We ran RPBE on the Mnᵢ defect in CoSi₂ (Fm3̄m, cubic) and found that its μ_Mn of the defect atom (local, > 0 if aligned with the cell moment) is 1.79 μ_B.